PET-OMat-S (machine-learned potential) gives Zr2PdAl2 [P4/mbm] a softest optical mode frequency at q = 0 (negative if unstable) of 60.32 cm-1. HSE gives MnRh2Ga [Fm-3m] a softest optical mode frequency at q = 0 (negative if unstable) of 192.2 cm-1.